DFT results

With PBEsol on HSE06 geometries, we obtain for a manganese interstitial defect in diamond cubic silicon (Fd-3m, cubic) (charge +1, spin 2, about C3v symmetry, nucleus: Si with 4 Si at 2.35 to 2.36 Å, 4.53 Å from the atom with the most spin, mean of 6 alike) (remark: the isotropic part lacks core polarization) a ²⁹Si a_iso of -2.58 MHz and a silicon-29 dipolar hyperfine coupling constant (A∥ − A_iso)/2 of -0.28 MHz. Calculations on the gas-phase dissociative ionization e⁻ + Ti(C5Me5)(OMe) → Ti(C5Me5)⁺ + OCH3 + 2 e⁻ with PBE0-D3(BJ)//ωB97X-D3(BJ) (remark: not checked against measurements) yield a thermochemical threshold Eth(0 K) of 9.93 eV. Calculations on wurtzite AlN with Mg on 8.33% of the cation sites and O on 8.33% of the anion sites (stress-free, one quasi-random Al44Mg4N44O4 cell) with DFT (PBEsol) yield an ε11^S (static, ⊥ c) of 8.15 and a static dielectric constant parallel to c at constant strain, ε∥^S of 9.92. Calculations on the ligand transfer Cl* + CH3COOH → CH3COO* + HCl, which hands CH3COO to a top Hf atom (originally bonded to 4 O and 3 Cl) on m-HfO2(-111) chlorinated to 9.2 Cl per nm² (1.31 nm² supercell) with r²SCAN+rVV10 (remark: not checked against measurements; a far lower form of the product probably exists; includes the strain of a crowded layer) yield a final-state energy before desorption, relative to the separated reactants of -0.26 eV. Calculations on wurtzite-type GaN with beryllium substituted on 12.5% and titanium on 12.5% of the cation sites (zero pressure, one Ga36Be6Ti6N48 SQS, single-domain state) with DFT-LDA (remark: not checked against measurements) yield an elastic stiffness C11 of 340 GPa, an elastic stiffness C12 of 140 GPa, an elastic stiffness C13 of 116 GPa, an elastic stiffness C33 of 333 GPa and an elastic stiffness C44 of 89 GPa. With r2SCAN meta-GGA, we obtain for an interstitial Cd in OSG (SiCOH) (a quarter of bridging linkages CH2) (charge state +1, averaged over the lowest-energy site in each cell) (remark: the glass is a bond-switching model) a Bader charge of Cd of 0.83 e and a net magnetic moment (spin) of 1 μ_B. Calculations on nickel adatoms on the (111) face of nickel (supercell area of 0.85 nm²) with rev-vdW-DF2 (remark: lies above a mixture of thinner and denser layers in rev-vdW-DF2) yield a work function at an adsorbate density of 4.7 nm⁻² of 4.71 eV, a q_Bader per adsorbate (average, 4.7 nm⁻²) of 0.03 e, a work function at an adsorbate density of 7.1 nm⁻² of 4.65 eV, a q_Bader per adsorbate (average, 7.1 nm⁻²) of 0.01 e, a work function at an adsorbate density of 9.4 nm⁻² of 4.89 eV and a q_Bader per adsorbate (average, 9.4 nm⁻²) of 0.00 e. With r²SCAN+rVV10, we obtain for one Pt atom on free-standing monolayer 1H-MoSe2 with two neighbouring empty Se columns (at the transition state for passing through) a perpendicular distance from the mid-plane of the sheet of 0.47 Å, a Bader charge of Pt of -0.51 e, a m_Hirshfeld(Pt) of 0.00 μ_B, a net magnetic moment (spin) of 0 μ_B, a shortest Pt-Mo distance of 2.31 Å and a shortest Pt-Se distance of 2.62 Å. Calculations on an In atom (neighbours O at 2.04, 2.14, 2.17 and 2.51 Å; H at 1.72 Å; nearest metal Zn at 3.09 Å; 1.72 Å from the defect) at an O vacancy holding one H (charge -1; as H on metal; the missing O was bonded to 2 In and 1 Zn; nearest metals In at 1.9 Å, Zn at 2.2 Å, In at 2.2 Å, Ga at 3.3 Å and Ga at 3.6 Å) in amorphous-phase InGaZnO4 with r2SCAN meta-GGA (remark: not checked against measurements; a learned potential made the glass; it may ionize in a larger cell; metals trap two of the electrons, and in HSE06 such forms are almost never as stable as charge +1; includes a lasting rearrangement of the glass; without the cell's charged background, about 0.2 eV higher per unit of positive charge; with the core hole its sign may differ) yield an initial-state In 1s core-level binding energy shift relative to the In average in the defect-free film of -0.01 eV and an initial-state ΔBE(In 1s) vs. the same atom without the defect of 0.23 eV. With LAK ΔSCF on r²SCAN geometries, we obtain for an O atom (neighbours Ga at 1.90 Å (which has 5 O), In at 2.20 Å (5 O), In at 2.23 Å (6 O), In at 2.34 Å (5 O); 3.64 Å from the defect) at an O vacancy holding one H (charge -1; as H on metal; the missing O was bonded to 1 In and 2 Ga; nearest metals Ga at 1.9 Å, Ga at 2.0 Å, In at 2.2 Å, In at 3.1 Å and Ga at 3.2 Å) in non-crystalline In-Ga oxide of metal composition In:Ga = 1:1 (remark: not checked against measurements; a learned potential made the glass; it may ionize in a larger cell; metals trap two of the electrons, and in HSE06 such forms are almost never as stable as charge +1; without the cell's charged background, about 0.2 eV higher per unit of positive charge) an O 1s binding energy relative to the average for oxygen in the defect-free film of -0.56 eV. With transition-state theory on r²SCAN+rVV10, we obtain for the reaction O-H* + HfCp2Cl2 → O-Hf(C5H5)2Cl* + HCl (HfCp2Cl2 = dichlorobis(cyclopentadienyl)hafnium) on amorphous WO3 with an OH density of 4.1 nm⁻², as a model of native W oxide (1.46 nm² surface unit cell, gas-phase pressure of 10 Pa) (remark: this method missed its lab check on sticking probabilities; a lower path may exist; a structure isn't fully relaxed; one patch of a glass that a learned potential made) a kB T² d ln k/dT for the reaction from the adsorbed state at 250 °C of 0.51 eV, a log10 of the prefactor of the reaction from the adsorbed state in s⁻¹ at 250 °C of 11.7, a log k (base 10, k in s⁻¹) for the surface reaction from the adsorbed state at 250 °C of 6.8, a log10 kr (reverse reaction, kr in s⁻¹) at 250 °C of 8.1 and a log10 of the fraction of impinging molecules that react at 250 °C of -2.3. With detailed balance with unit sticking on optB88-vdW//rev-vdW-DF2, we obtain for Al(N(CH3)2)I2 adsorbate on Al3Ti(110) with Al termination (remark: the same calculation in rev-vdW-DF2 missed its lab check on binding energies) a log₁₀ of the desorption rate coefficient in s⁻¹ at 200 °C of -9.3, a log₁₀ of the desorption rate coefficient in s⁻¹ at 300 °C of -4.4 and a log₁₀ of the desorption rate coefficient in s⁻¹ at 400 °C of -1.1. Calculations on monoclinic Y2Mo3Si4 (P2_1/c, monoclinic) (r2SCAN cell and atomic positions, with b > a > c) with r2SCAN meta-GGA yield a vF (Fermi-surface average) of 2.46 ×10⁵ m/s. With PBE0-D3(BJ), we obtain for gaseous [Zn(SiMe3)2]2 a Zn-L bond length (L bound through Si) of 2.400 Å, an intrinsic atomic orbital (IAO) charge of the central Zn atom of 0.90 e, a net atomic charge of the central zinc atom by Bader partitioning of 0.18 e and a M···M distance (M = central atom) of 2.559 Å. With r²SCAN+rVV10, we obtain for one Ne atom in hydrogenated amorphous silicon-carbon alloy (a-SiC:H) with 42 at.% H (model composition Si40C44H60) (transition-state geometry, bottleneck of one supercell, Si11C11 ring, centered 1.62 Å from the nearest atom of the pristine host, shortest guest–host distance 2.01 Å for Ne···H) (remark: the glass is a bond-switching model) a highest harmonic vibrational wavenumber of the guest in the rigid glass of 320 cm-1 and an ω_harm of the guest (2nd highest mode, fixed host) of 160 cm-1. With rev-vdW-DF2, we obtain for an ordered monolayer of the carboxylic acid C7H5F9O2 (R-COOH → RCOO* + H*, R = 1H,1H,2H,2H-perfluorohexyl, H* on a surface anion) on bare (111) surface of Cu2O (grafting density 1.61 molecules/nm², 1 per simulation cell) (remark: this kind of calculation missed its lab check; such tilts were far too large; a non-stoichiometric surface may be more stable; includes a rearrangement of the surface) an off-normal tilt of the molecular chains of 90 degrees. Calculations on the initial uptake of HfCl4 after the inhibitor aniline (100 Pa; a full layer wherever it stays) on Cu2O(100) with 5.6 bridging OH per nm² (a model of copper's native oxide) versus amorphous SiO2 with 4.1 OH per nm² (precursor at 10 Pa) with transition-state theory on HSE06-D3(BJ)//r²SCAN+rVV10 (no better than guessing on published processes) (remark: r2SCAN+rVV10 missed its lab check on sticking probabilities; first steps on ideal surfaces, not a film's selectivity; one patch of a glass that a learned potential made; the limits are for a further step that takes 1 s or no time; the slab has a lower form; this approach missed its lab check on selectivity) yield a lower bound on log₁₀(r_Cu,ox/r_SiO2) for oxidized Cu at 150 °C of -19.7, a lower bound on log₁₀(r_Cu,ox/r_SiO2) for oxidized Cu at 250 °C of -16.7, a lower bound on log₁₀(r_Cu,ox/r_SiO2) for oxidized Cu at 350 °C of -14.6, an upper limit of log10 of the uptake rate on oxidized Cu over that on SiO2 at 150 °C of -16.9, an upper limit of log10 of the uptake rate on oxidized Cu over that on SiO2 at 250 °C of -14.4 and an upper limit of log10 of the uptake rate on oxidized Cu over that on SiO2 at 350 °C of -12.7. With r²SCAN+rVV10//rev-vdW-DF2, we obtain for the splitting of surface-bound C2H2 into 2 surface-bound CH fragments on iridium(111) with a pre-existing boron coverage of 23.3 atoms per nm² (supercell area of 1.03 nm²) (remark: not checked against measurements; the surface itself rearranges; the layer rearranges into a higher form than its reference, and a lower one may exist; the layer rearranges into a lower form than its reference; the search may have missed a lower arrangement of the layer) a ΔE_rxn (species adsorbed separately) of -1.04 eV. With DD-PBE0 on r²SCAN geometries, we obtain for K interstitial in hydrogenated amorphous silicon carbonitride (a-SiCN:H, 21 at.% H) (charge q = +1, average of all cells) (remark: not checked against measurements; the glass is a bond-switching model; the guest binds to a flaw of the glass in some cells; a lower path may be missing) a migration barrier over 10 Å from the lowest-energy site of 2.67 eV. With ωB97M-V//ωB97X-D3(BJ), we obtain for the gas-phase ligand exchange NbCl5 + Si2H6 → NbHCl4 + SiH3SiH2Cl a κ_Eck at 100 °C for the highest-lying TS of 1, a κ_Eck at 200 °C for the highest-lying TS of 1, a κ_Eck at 300 °C for the highest-lying TS of 1 and a κ_Eck at 400 °C for the highest-lying TS of 1. With HSE06 on r²SCAN geometries, we obtain for an O atom (bonded to 2 In and 2 Zn; 3.08 Å from the defect) at interstitial H (charge +1; as a hydroxyl; nearest metals Zn at 2.2 Å, Zn at 2.5 Å, In at 2.6 Å, In at 2.7 Å and Ga at 2.9 Å) in In-Ga-Zn oxide (amorphous, 5:1:6 metal atomic ratio) (remark: such values missed their lab check; a learned potential made the glass) a C_Q(¹⁷O) of 3.69 MHz. With RPBE on r²SCAN geometries, we obtain for silicon diffusion by exchange with a vacancy in trigonal tantalum hemicarbide (Ta2C) (P-3m1, trigonal) (substitutional on the Ta site, paired with V_Ta) (remark: not checked against measurements; activation energies built on it missed their lab check) an in-plane migration barrier, (001) plane of 3.52 eV, an upper bound on the migration barrier for three-dimensional diffusion of 4.95 eV and an E_saddle,max (solute hops) − E_min (solute–vacancy pair) of 3.52 eV. Calculations on tetragonal CaNi2Ge2 (I4/mmm, tetragonal) with DFT (PBEsol) (remark: not checked against measurements) yield a Sharvin conductance per unit area through the (001) plane of 0.655 ×10¹⁵ S/m², a Sharvin conductance per unit area through the (100) plane of 0.806 ×10¹⁵ S/m², a Sharvin conductance per unit area through the (110) plane of 0.782 ×10¹⁵ S/m², a Sharvin conductance per unit area through the (101) plane of 0.810 ×10¹⁵ S/m², a Sharvin conductance per unit area through the (111) plane of 0.795 ×10¹⁵ S/m² and an orientation-averaged ballistic conductance per unit area of 0.779 ×10¹⁵ S/m². Calculations on the initial uptake of HfI4 after the inhibitor (dimethylamino)trimethylsilane (100 Pa; a full layer wherever it stays) on bare Cu(111) versus amorphous HfO2 with 6.7 OH per nm² (precursor at 10 Pa) with transition-state theory on r²SCAN+rVV10 (no better than guessing on published processes) (remark: this method missed its lab check on sticking probabilities; first steps on ideal surfaces, not a film's selectivity; one patch of a glass that a learned potential made; this approach missed its lab check on selectivity; uptake on Cu(111) may be too high; uptake on HfO2 is rough) yield a log10 of the uptake selectivity for Cu(111) over HfO2 (ratio of rates) at 150 °C of 5.0 and a log10 of the uptake selectivity for Cu(111) over HfO2 (ratio of rates) at 250 °C of 5.2. Calculations on the reaction GeH4(g) + H* → GeH3* + H2(g) (exchange with a surface group; the molecule's Ge atom gives one of its own H atoms to the leaving group, and takes the surface's) at a surface Ge atom on H-covered Ge(110) (1.36 nm² cell) with rev-vdW-DF2//r²SCAN+rVV10 (remark: not checked against measurements; the saddle covers only part of the step) yield an activation barrier relative to the adsorbed state of 1.92 eV, a saddle-point energy relative to the separated reactants of 1.78 eV, an activation energy of the reverse reaction starting from the adsorbed products of 2.23 eV and an overall barrier height, largest energy difference between any state and a later, higher one, counting desorption of 1.92 eV. Calculations on an N atom (bonded to 2 C and Si, and to Ta of the surface; one of 2 alike) of intact adsorbed SiMe2(NMe2)2 on structurally distorted (100)-oriented cubic TaN with a bare surface (adsorbate coverage of 0.65 per nm²) with r²SCAN ΔSCF on r²SCAN+rVV10 geometries (remark: not checked against measurements; the thin slab distorts; the surface is metastable, as it has a lower form; partly dissociated, with a bond stretched by over 18%; the slab is probably too thin, so it may be 0.4 eV off) yield an initial-state part of the N 1s shift (relative to N bonded to 2 C and Si in gaseous SiMe2(NMe2)2, after adding the adsorbate-free surface's work function) of 1.33 eV. Calculations on an N atom (bonded to 2 C and Si; one of 2 alike) of gaseous bis(dimethylamino)silane (SiH2(NMe2)2) (isolated molecule) with r²SCAN ΔSCF on r²SCAN+rVV10 geometries yield a N 1s binding energy (referenced to the vacuum level, calibrated to one measured line) of 403.99 eV, a N 1s core-level shift with respect to N bound to 3 H atoms in gaseous NH3 of -1.53 eV, an initial-state N 1s chemical shift referenced to N bonded to 3 H atoms in the free NH3 molecule of 0.11 eV and a core-hole screening part of the N 1s CLS relative to N coordinated to 3 H in an isolated NH3 molecule of -1.64 eV. Calculations on the Al adatom on Al/Sc-terminated C15 Al2Sc(110) (most stable bulk-truncated termination) with r2SCAN meta-GGA (remark: not checked against measurements; a lower path may exist; uses lower magnetic states in which it wasn't relaxed; this ideal face wouldn't be stable in equilibrium) yield a Vineyard prefactor for hopping across [-110] of 27 THz and a magnitude of the imaginary frequency at the saddle point, across [-110] of 3.7 THz. Calculations on the hcp Ru(0001) / one sheet of 2H-TaS2 / hcp Ru(0001) junction (listed from the bottom up, matched at 13:9:13 surface cells, strained by up to 1.3%, each crystal's close-packed rows turned from the last one's by 14° then 14°, taking the sheet's zigzag rows) with PBEsol + Landauer transport (remark: the same calculation in r2SCAN missed its lab check on sharp joins of pure metals; an idealized interface) yield a Sharvin-corrected specific resistance of 5.01 fΩ m², a mean electron reflection probability of 89.3 % and an areal Landauer conductance of 0.1781 ×10¹⁵ S/m². With HSE06+rVV10 on r²SCAN+rVV10 geometries, we obtain for one Pd atom on free-standing monolayer h-BN with a divacancy (where it lands, in a periodic sheet of 70 atoms) a highest occupied level relative to vacuum on the atom side of -6.11 eV and a LUMO energy relative to the vacuum level on the atom's side of -4.05 eV. With transition-state theory with Eckart tunneling on PBE0-D3(BJ)//ωB97X-D3(BJ), we obtain for the gas-phase abstraction MoOCl4 + H → MoOCl3 + HCl (remark: not checked against measurements) a log10 k_HPL at 100 °C (k in cm³/molecule/s) of -9.5, a log10 k_HPL at 200 °C (k in cm³/molecule/s) of -9.5, a log10 k_HPL at 300 °C (k in cm³/molecule/s) of -9.6 and a log10 k_HPL at 400 °C (k in cm³/molecule/s) of -9.5. Calculations on gaseous WCl2(OH)⁻ (triplet, anion of: dichloro(hydroxo)tungsten) with PBE0-D3(BJ)//ωB97X-D3(BJ) (remark: a ground state's spin is unsure) yield a relative electronic energy of the quintet state (triplet = 0) of -0.08 eV.